Within optB86b-vdW, AgTe5 in Cmcm is found to have a magnetic moment per atom of 0.0 μ_B/atom.

Within r2SCAN meta-GGA, GdPb in P4/mmm is found to have a magnetic moment per atom of 0.0 μ_B/atom.

Within r2SCAN meta-GGA, B4 Ni5 Pr2 in C2/m, #12 (remark: 4f moments left out) is found to have a magnetic moment per atom of 0.0 μ_B/atom.

LiPuBi in P63/mmc was studied in r2SCAN meta-GGA, where its magnetic moment per atom equals 2.0 μ_B/atom.

Cd2 Se1 Te3 Zn2 in C2, #5 was studied in r2SCANh, where its magnetic moment per atom equals 0.0 μ_B/atom.

Within r2SCANh, Ba1 Cu2 Te2 in Pnma, #62 is found to have a magnetic moment per atom of 0.0 μ_B/atom.

Within r2SCAN meta-GGA, L12 TaRh3 in Pm-3m, #221 is found to have a magnetic moment per atom of 0.0 μ_B/atom.

Within r2SCAN meta-GGA, Aurivillius-phase CaBi2Nb2O9 is found to have a magnetic moment per atom of 0.0 μ_B/atom.

Within r2SCAN+rVV10, Cl3 Gd1 I3 Na3 in R3, #146 (remark: the magnetic order is undecided) is found to have a magnetic moment per atom of 0.7 μ_B/atom.

Within HSE06 hybrid DFT, As1 O3 Y1 in Pnma, #62 is found to have a magnetic moment per atom of 0.0 μ_B/atom.

Ba3Pd2Zn in Pnma was studied in r2SCAN meta-GGA, where its magnetic moment per atom equals 0.0 μ_B/atom.

Au3 Cu4 Zn1 in P4/mmm, #123 was studied in r2SCAN meta-GGA, where its magnetic moment per atom equals 0.0 μ_B/atom.

AcAs5 in P21/m was studied in r2SCAN meta-GGA, where its magnetic moment per atom equals 0.0 μ_B/atom.

Within r2SCAN+rVV10, Cd3 Hg8 Te12 V1 in P1, #1 is found to have a magnetic moment per atom of 0.0 μ_B/atom.

Within r2SCAN meta-GGA, La3HgO2 in Immm is found to have a magnetic moment per atom of 0.0 μ_B/atom.

Within r2SCAN meta-GGA, V6AuAl in Pm-3 is found to have a magnetic moment per atom of 0.0 μ_B/atom.